formula  symmetry  system  lab value  functional  remark  result
Zr4GaSi(101) surface  P4/mcc, no. 124  6.2-Å-thick slab  -  HSE06  doubtful: it includes the strain energy of another functional's geometry  E_surf 1.99 J/m²
NbRu5Al4(101) surface  P4/mmm, no. 123  8.9-Å-thick slab  -  r2SCAN  -  D(E) averaged from about 0.2 eV below to about 0.2 eV above E_F 0.568 states/eV per atom
La4N2O3(010) surface  C2/m, no. 12  5.5-Å-thick slab  -  r2SCAN  -  electron affinity 1.72 eV
UMn4P2  P42/mnm  -  -  MACE-MPA-0 (machine-learned potential)  -  volume per atom 12.8 Å³ per atom
Ba2RuO2Se2  C2/m, no. 12  As incorporated on the Se sublattice, doped with 25% arsenic  -  r2SCAN+rVV10  -  total spin moment m_s of the cell 3 μ_B; maximum site-projected spin moment 1.221 μ_B
Sr3Pt7Zn2  C2/m, no. 12  -  -  r2SCAN+rVV10  -  D(E) averaged from about 0.4 eV below to about 0.4 eV above E_F 0.430 states/eV per atom
CaPbO3  Pnma  (001) surface, 5.7 Å film  -  r2SCAN+rVV10  -  calculated band gap 1.40 eV
Mn2Al3Si2  Cm, no. 8  -  -  SevenNet-0 (machine-learned potential)  -  bulk modulus K 142 GPa
YSiO  R-3m, no. 166  -  -  r2SCAN  -  cell length a 3.783 Å; cell parameter along the c axis 25.00 Å; theoretical density 4.276 g/cm^3; average distance from each atom to its closest neighbor 2.299 Å; min. internuclear distance 2.252 Å
Cs2IrFCl5(100) surface  I4mm, no. 107  7.1-Å-thick slab  -  r2SCAN+D3(BJ)  -  net spin moment 0.11 μB per atom
RaPo3  P4/mbm, no. 127  -  -  PET-MAD-S 1.6 (machine-learned potential)  -  bulk modulus K 29 GPa
Ag3NbSe2Te2  Cmm2, no. 35  -  -  PBEsol+DMFT  -  largest lasting magnetic moment of any d shell in the paramagnetic regime 0.000 μ_B; max. instantaneous d moment 1.700 μ_B
Ag3Sn  Imm2  (100) surface, 6.3 Å film  bulk Ag3Sn (Pmmn): band gap = 0 eV (a metal, no gap)  LDA  -  calculated band gap 0.00 eV
Sr5CaZn4  P4/mmm  (110) surface, 10.9 Å film  -  PBEsol  -  E_surf 0.57 J/m²
PbPtF6  R-3m, no. 166  -  -  SevenNet-0 (machine-learned potential)  -  volume per atom 14.3 Å³ per atom
SrAg2Zn2  P4/nmm, no. 129  -  -  BEEF-vdW  -  D(E) averaged from about 0.2 eV below to about 0.2 eV above E_F 0.492 states/eV per atom
KTlO2  R-3m  -  -  HSE06  -  calculated widest DOS gap near the Fermi level E_F 2.082 eV; calculated energy separation between the highest filled and lowest empty states 2.082 eV
CaMg3Zn(010) surface  P2_1/m, no. 11  8.5-Å-thick slab  -  r2SCAN  doubtful  D(E) averaged from about 0.2 eV below to about 0.2 eV above E_F 0.453 states/eV per atom
MgSc2Pt2  P4/mbm, no. 127  -  -  r2SCAN  doubtful  D(E) averaged from about 0.2 eV below to about 0.2 eV above E_F 0.820 states/eV per atom
ScHfZr2  P4/mmm, no. 123  neutral Sc-on-Hf antisite defect, 32-atom supercell, referenced to the pure elements  -  r2SCAN  -  ΔE_f -0.18 eV
ordered Cs2As0.5P2.5  Cm, no. 8  -  -  PBEsol  -  electron effective mass m* 0.55 m0
Ag2ZnBr4  P-42m, no. 111  -  -  BLYP  -  volume per atom 32.3 Å³ per atom
Au5CuBi  P4/mmm, no. 123  Ag incorporated on the Cu sublattice, 1 out of 4  -  PBEsol  -  substitutional energy -0.03 eV
HfZr3Pd4Cu4In4  P-43m  -  -  PBEsol  -  enthalpy of formation -0.50 eV/atom
CaMg3F8  Pm-3m, no. 221  -  -  r2SCAN  -  volume per atom 10.8 Å³ per atom
Hf5Mn4Fe(110) surface  P4/mmm, no. 123  8.8-Å-thick slab  -  r2SCAN  -  electron work function 4.16 eV
AuCu4(110) surface  I4/m, no. 87  16.5-Å-thick slab  -  r2SCAN+SOC  -  D(E) averaged from about 0.2 eV below to about 0.2 eV above E_F 0.294 states/eV per atom
BeZn4S5  I-4m2  -  -  PET-OMAD-S (machine-learned potential)  without LO-TO splitting  maximum zone-center phonon frequency (no LO-TO splitting) 563 cm⁻¹
delafossite PdCoO2  R-3m  (11-20) surface, 4.2 Å film  -  PBEsol  -  E_surf 1.71 J/m²
monoclinic lanthanum tantalate  -  Hf incorporated on the La sublattice, 1 out of 4  -  r2SCAN+rVV10  -  substitutional energy 2.24 eV
NpOI  P4/nmm  -  -  LDA+U  doubtful  D(E) averaged from about 0.4 eV below to about 0.4 eV above E_F 0.006 states/eV per atom
MgZn2-type BaMg2  -  La incorporated on the Ba sublattice, 1 out of 12  -  r2SCAN  -  cell length a 6.619 Å; cell parameter along the c axis 10.51 Å; average nearest-neighbor distance at the 16-coordinate dopant site 3.826 Å; change in average atomic volume -1.589 %